Computed values

crystal & system & functional & remark & result \\
\hline
Si DB (O_3 back-bonds) with added F, SiO2/Si(001) interface model 2 & 2.6 Å into the a-SiO2 from interface 1 & HISS & one site in one model; the site was built around H, so may be tight; a lower structure may be missing; not checked against measurements & binding energy (positive if bound) relative to a free F atom (charge 0 before and after) 7.13 eV; binding energy (positive if bound) relative to a free F atom (Fermi level at mid-gap of Si) 7.13 eV; binding energy (positive if bound) relative to a free F atom (Fermi level at the CBM of Si) 7.13 eV \\
V_O + F near the interface of a-HfO2 on a-SiO2 & 5.5 Å into the a-HfO2 from interface 1 & HISS & one site in one model; not checked against measurements & binding energy (positive if bound) relative to a free F atom (charge +1 before and after) 7.02 eV; binding energy (positive if bound) relative to a free F atom (Fermi level at the CBM of amorphous HfO2) 5.63 eV \\
nitrogen substituting for oxygen together with added fluorine near the amorphous SiO2/amorphous InGaZnO4 interface & 3.0 Å into the a-InGaZnO4 from interface 1 & HISS & one site in one model; includes a wider rearrangement of the stack; its depth differs with its charge; not checked against measurements & binding energy (positive if bound) relative to a free F atom (charge +1 before and after) 3.30 eV \\
tungsten substituting for gallium together with added fluorine near the amorphous HfO2/amorphous InGaZnO4 interface & 2.8 Å into the a-InGaZnO4 from interface 1 & r²SCAN & one site in one model; a lower state of another sort isn't counted; its depth differs with its charge; not checked against measurements & binding energy (positive if bound) relative to a free F atom (Fermi level at the VBM of amorphous InGaZnO4) 2.51 eV; binding energy (positive if bound) relative to a free F atom (Fermi level at mid-gap of amorphous InGaZnO4) 3.27 eV; binding energy (positive if bound) relative to a free F atom (Fermi level at the CBM of amorphous InGaZnO4) 4.02 eV \\
O vacancy with added F near the HfO2/Si(001) interface & depth 6.5 Å into a-HfO2 above interface 1, the upper Si(001) face & HISS & one site in one model; not checked against measurements & binding energy (positive if bound) relative to a free F atom (charge +1 before and after) 6.84 eV; binding energy (positive if bound) relative to a free F atom (Fermi level at the CBM of Si) 6.84 eV \\
V_N–F complex near the SiO2/polar GaN interface & 3.9 Å from the SiO2/Ga-face GaN(0001) interface (interface 1), on the GaN side & HISS & one site in one model; not checked against measurements & binding energy (positive if bound) relative to a free F atom (charge +2 before and after) 6.48 eV; binding energy (positive if bound) relative to a free F atom (charge +1 before and after) 4.13 eV; binding energy (positive if bound) relative to a free F atom (charge 0 before and after) 4.81 eV; binding energy (positive if bound) relative to a free F atom (Fermi level at the VBM of GaN) 5.54 eV; binding energy (positive if bound) relative to a free F atom (Fermi level at mid-gap of GaN) 5.32 eV; binding energy (positive if bound) relative to a free F atom (Fermi level at the CBM of GaN) 4.15 eV \\
nitrogen dangling bond (two silicon neighbors) with added fluorine close to the interface between Si3N4 and (001) silicon & 0.4 Å into the a-Si3N4 from interface 1 & r²SCAN & one site in one model; the defect moves or rebonds away from this site; the site was built around H, so may be tight; a lower structure may be missing; its depth differs with its charge; not checked against measurements & binding energy (positive if bound) relative to a free F atom (charge 0 before and after) 0.73 eV; binding energy (positive if bound) relative to a free F atom (Fermi level at the VBM of Si) 0.73 eV; binding energy (positive if bound) relative to a free F atom (Fermi level at mid-gap of Si) 0.69 eV; binding energy (positive if bound) relative to a free F atom (Fermi level at the CBM of Si) 0.32 eV \\
nitrogen substituting for oxygen together with added fluorine near the amorphous HfO2/amorphous In2O3 interface & 2.3 Å into the a-In2O3 from interface 1 & HSE06 & one site in one model; includes a wider rearrangement of the stack; its depth differs with its charge; not checked against measurements & binding energy (positive if bound) relative to a free F atom (charge +5 before and after) 3.74 eV \\
near-interface V_N–F defect in the Al2O3/GaN(0001) stack & 6.2 Å from the Al2O3/N-face GaN(000-1) interface (interface 2), on the GaN side & r²SCAN & one site in one model; not checked against measurements & binding energy (positive if bound) relative to a free F atom (charge +2 before and after) 6.46 eV; binding energy (positive if bound) relative to a free F atom (charge +1 before and after) 4.05 eV; binding energy (positive if bound) relative to a free F atom (charge 0 before and after) 4.55 eV; binding energy (positive if bound) relative to a free F atom (Fermi level at the VBM of GaN) 6.29 eV; binding energy (positive if bound) relative to a free F atom (Fermi level at mid-gap of GaN) 5.11 eV; binding energy (positive if bound) relative to a free F atom (Fermi level at the CBM of GaN) 4.55 eV \\
O vacancy with added F near the GeO2/Ge(001) interface & 0.4 Å into the a-GeO2 from interface 1 & HSE06 & one site in one model; not checked against measurements & binding energy (positive if bound) relative to a free F atom (charge +1 before and after) 5.00 eV; binding energy (positive if bound) relative to a free F atom (charge 0 before and after) 4.00 eV; binding energy (positive if bound) relative to a free F atom (charge -1 before and after) 4.51 eV; binding energy (positive if bound) relative to a free F atom (Fermi level at the VBM of Ge) 4.58 eV; binding energy (positive if bound) relative to a free F atom (Fermi level at mid-gap of Ge) 4.25 eV; binding energy (positive if bound) relative to a free F atom (Fermi level at the CBM of Ge) 4.16 eV \\
near-interface V_O–F defect in the Al2O3/Al0.25Ga0.75N(0001) stack & a-Al2O3/Al0.25Ga0.75N(000-1) N-face, interface 2, 1.1 Å into the a-Al2O3 & HISS & one site in one model; a nearby site is lower; a lower state of another sort isn't counted; a lower structure may be missing; not checked against measurements & binding energy (positive if bound) relative to a free F atom (Fermi level at the VBM of Al0.25Ga0.75N) 5.05 eV \\
nitrogen substituting for oxygen together with added fluorine near the amorphous Al2O3/amorphous InGaZnO4 interface & 0.2 Å into the a-InGaZnO4 from interface 1 & r²SCAN & one site in one model; its depth differs with its charge; not checked against measurements & binding energy (positive if bound) relative to a free F atom (charge +1 before and after) 4.16 eV; binding energy (positive if bound) relative to a free F atom (charge 0 before and after) 3.96 eV; binding energy (positive if bound) relative to a free F atom (charge -1 before and after) 4.14 eV; binding energy (positive if bound) relative to a free F atom (Fermi level at the CBM of amorphous InGaZnO4) 4.14 eV \\
V_O + F near the interface of a-ZrO2 on a-Al2O3 & 0.1 Å into the a-Al2O3 from interface 1 & r²SCAN & one site in one model; the defect moves or rebonds away from this site; a lower structure may be missing; includes a wider rearrangement of the stack; not checked against measurements & binding energy (positive if bound) relative to a free F atom (charge +2 before and after) 2.05 eV; binding energy (positive if bound) relative to a free F atom (Fermi level at the VBM of amorphous ZrO2) 2.19 eV; binding energy (positive if bound) relative to a free F atom (Fermi level at mid-gap of amorphous ZrO2) 4.19 eV \\